Computed values

[optB88-vdW//rev-vdW-DF2] atomic Cl adsorbate on the Si termination of NbSi2(10-12) after preadsorption of I to an areal density of 5.2 atoms/nm², A = 1.53 nm² (remark: the same calculation in rev-vdW-DF2 missed its lab check on clean surfaces): adsorption energy, with more negative values meaning stronger binding = -3.58 eV, change in E_ads with respect to the pristine surface (positive = less strongly bound) = 0.09 eV